Calculated properties

compound & system & theory & remark & result \\
\hline
Cu2O(100) with 5.6 bridging OH per nm² (a model of copper's native oxide) & reaction [C4H9S]* + HfCl4 → Cl* + [C4H9S]HfCl3 at a full inhibitor layer of butanethiol (bound by BuSH + OH* → C4H9S* + H2O; 5.6 per nm²), less one molecule per cell,, 1.43 nm² cell, gas at 10 Pa & transition-state theory on rev-vdW-DF2//r2SCAN+rVV10 & not checked against measurements; from a constrained structure, not a true saddle; the true top may be higher; with estimated vibrations & log10 of the rate constant of the reaction from the adsorbed state in s⁻¹ (250 °C) -9.2 \\
amorphous In-Ga-Zn oxide (In:Ga:Zn = 3:2:1) & In atom (with a share of the trapped electrons; neighbours O at 2.10, 2.16, 2.22 and 2.31 Å; nearest metal In at 2.82 Å; 5.3 Å from the defect) at interstitial H (charge -1; as a hydroxyl; nearest metals In at 2.6 Å, In at 2.7 Å, In at 2.9 Å, In at 2.9 Å and Ga at 3.2 Å) & LAK on r2SCAN geometries & such values missed their lab check, which had only other elements; a learned potential made the glass; it may ionize in a larger cell; metals trap two of the electrons, and in HSE06 such forms are almost never as stable as charge +1 & quadrupole coupling C_Q of ¹¹⁵In 383 MHz; field-gradient asymmetry η 0.64 \\
bare Rh(111) facet & reaction N2H4 → NH2* + NH2* (dissociative adsorption), 0.99 nm² surface cell & r2SCAN+rVV10 & r2SCAN+rVV10's magnetism here may be an artefact & zero-point correction to the activation barrier (from the adsorbed state) -0.13 eV; zero-point correction to the transition-state energy (relative to the separated reactants) -0.05 eV; zero-point correction to the adsorption energy before reaction 0.08 eV; zero-point correction to the reaction energy (from the separated reactants to the product) -0.02 eV \\
clean (110) facet of W & reaction Hf(NEtMe)4 → C12H31HfN4* + H* (by C-H scission; Hf(NEtMe)4 = tetrakis(ethylmethylamido)hafnium) at a full inhibitor layer of acetylacetone (enol) (bound by Hacac → C5H7O2* + ½ H2; 2.7 per nm²), 1.48 nm² supercell & rev-vdW-DF2//r2SCAN+rVV10 & not checked against measurements; a product has no bond to the surface, and might desorb & reaction energy (from the separated reactants to the adsorbed products) 0.06 eV \\
clean NiSi(010) slab (Miller indices referred to the Pnma cell with b shortest) & C atom (bonded to H and 2 C; one of 2 alike) of intact adsorbed Pt(MeCp)Me3, adsorption density 0.89 nm⁻² & RPBE ΔSCF on r2SCAN+rVV10 geometries & its lab check passed, but had no case like this; the thin slab distorts; the surface is metastable, as it has a lower form; partly dissociated, with a bond stretched by over 18%; at best metastable, as a reacted form is lower & core-level C 1s binding energy (from the Fermi level, calibrated to one measured line) 283.92 eV \\
V_O in amorphous In-Ga-Zn-O (In:Ga:Zn = 1:1:2 at. ratio) & structure 5, 162 atoms per cell & HISS + transition-state theory with r2SCAN prefactors & a learned potential made the glass; not checked against measurements & log10 of the defect's diffusivity in cm²/s (at 100 °C, Fermi level at the conduction band minimum, with trapping at charge 0) -32.4; log10 of the defect's diffusivity in cm²/s (at 200 °C, Fermi level at the conduction band minimum, with trapping at charge 0) -25.4; log10 of the defect's diffusivity in cm²/s (at 300 °C, Fermi level at the conduction band minimum, with trapping at charge 0) -20.9; log10 of the defect's diffusivity in cm²/s (at 400 °C, Fermi level at the conduction band minimum, with trapping at charge 0) -17.7 \\
isolated neutral B–Os atom pair & lowest-energy state found, with respect to the isolated atoms & scalar-relativistic ωB97M-V & not checked against measurements; lacks spin-orbit coupling, which matters here & interaction energy (1.3 Å apart) 3.581 eV; interaction energy (1.4 Å apart) -0.173 eV; interaction energy (1.5 Å apart) -2.401 eV \\
wurtzite GaN with compensating vacancies on 2.08% of the cation sites and compensating vacancies on 2.08% of the N sites & stress-free, Ga47N47 cell & r2SCAN+rVV10 & - & density 5.981 g/cm³; effective polar phonon frequency (perpendicular to c) 548 cm-1; effective polar phonon frequency (along c) 510 cm-1 \\